We ran r2SCAN+rVV10 on the reaction O-WF5* + H2Se → O-WF4(SeH)* + HF (co-reactant's ligand exchange; following O-H* + WF6 → O-WF5* + HF; the grafted W is bonded to one O of the surface) on (101)-oriented alpha-cristobalite SiO₂ with a silanol number of 4.9 OH/nm2 (all single silanols) (periodic cell with a 1.63 nm² cross section) (remark: not checked against measurements) and found that its adsorption energy prior to reaction (negative values indicate binding) is -0.41 eV, its reaction energy from separated reactants to separated products is 0.66 eV, its final-state energy with the by-product desorbed, referenced to the isolated reactants (best site found) is 0.49 eV, its energy change on going from infinitely separated reactants to surface-bound products, before any desorb is 0.10 eV and its E_des of the gas-phase product is 0.56 eV. When the reaction N-H* + B(OiPr)3 → N-B(OiPr)2* + iPrOH (first ligand exchange) on β-Si₃N₄(0001) terminated with 6.0 NH₂ and 6.0 NH groups per nm² (periodic cell with a 1.50 nm² cross section) is calculated with rev-vdW-DF2//r2SCAN+rVV10 (remark: not checked against measurements), the adsorption energy prior to reaction (negative values indicate binding) is -0.71 eV, the reaction energy from separated reactants to separated products is -0.03 eV, the energy change on going from infinitely separated reactants to surface-bound products, before any desorb is -0.44 eV and the E_des of the gas-phase product is 0.41 eV. When the reaction Ge-H* + TiCl4 → Ge-Cl* + TiHCl3 (ligand's swap with surface hydrogen) on H-saturated Ge(100)-(2×1) dimer surface, one H per dimer atom (1.28 nm² slab cell) is calculated with RPBE//r2SCAN+rVV10 (remark: not checked against measurements), the adsorption energy prior to reaction, negative for binding is 0.50 eV, the reaction energy from separated reactants to separated products is 1.12 eV, the reaction energy excluding product desorption (separated reactants to adsorbed products) is 1.32 eV and the desorption energy of the gas-phase product is -0.20 eV. We ran HSE06-D3(BJ)//r2SCAN+rVV10 with a ωB97M-V cluster correction on the etch step (*Si)2(*SiCl)SiCl + H(g) → (*Si)(*SiCl)SiHCl + *Si• (H• breaking the Si-Si back bond) on Si(100)-(2×1) surface with every surface dimer terminated by one Cl per atom (lateral cell area of 1.18 nm²) (remark: not checked against measurements) and found that its pre-reaction adsorption energy, negative for a bound state is 0.00 eV and its energy of reaction, separated reactants to product is -0.87 eV.